[rigid-ion Morse (force field)] ScZnAlO4 in R3m, +2% equibiaxial strain in (0001), other strain components zero: elastic strain energy = 11.38 meV per atom, mean in-plane normal stress in the tension-positive convention = 8.098 GPa
[PBE] B5AlN6 in R3, ε = +2% along [0001], all other strain components zero: elastic strain energy = 5.449 meV per atom, uniaxial normal stress (compression negative) = 12.95 GPa
[MACE-MPA-0 (machine-learned potential)] rock-salt InN in Fm-3m, +1.6% biaxial strain in the (001) plane: elastic strain energy = 5.529 meV per atom, mean in-plane normal stress in the tension-positive convention = 4.111 GPa
[SevenNet-0 (machine-learned potential)] Tl6Sb5Bi in P-4m2, -3% [100] uniaxial strain: elastic strain energy = 2.272 meV per atom, uniaxial normal stress (compression negative) = -0.583 GPa
[PET-MAD-S 1.6 (machine-learned potential)] Ga4PAs2Sb in Pm, -1.2% equibiaxial strain in (001): elastic strain energy = 2.979 meV per atom, mean in-plane normal stress in the tension-positive convention = -1.715 GPa
[PBEsol] lead zirconate in Amm2, +3% equibiaxial strain in (100), other strain components zero: elastic strain energy = 21.30 meV per atom, mean in-plane normal stress in the tension-positive convention = 7.066 GPa
[rev-vdW-DF2] Ge2SSe in Pmc21, -1.5% equibiaxial strain in (001): elastic strain energy = 3.521 meV per atom, mean in-plane normal stress in the tension-positive convention = -1.672 GPa
[PBEsol] orthorhombic silver aluminate, -1.2% equibiaxial strain in (010): elastic strain energy = 1.712 meV per atom, mean in-plane normal stress in the tension-positive convention = -1.655 GPa
[rigid-ion Morse (force field)] ScAlO3 in R32, -0.75% biaxial strain in the (11-20) plane: elastic strain energy = 1.437 meV per atom, mean in-plane normal stress in the tension-positive convention = -3.051 GPa
[GFN1-xTB (tight binding)] SnSi4Ge5 in Cm, +3% [001] uniaxial strain: elastic strain energy = 7.170 meV per atom, uniaxial normal stress (compression negative) = 3.217 GPa
[LDA] palladium(II) bromide in C2/c, +1.2% shear deformation between [001] and [010]: elastic strain energy = 0.074 meV per atom, shear stress τ = 0.084 GPa
[LDA] γ-gallium selenide, +2% equibiaxial strain in (0001): elastic strain energy = 6.619 meV per atom, mean in-plane normal stress in the tension-positive convention = 2.208 GPa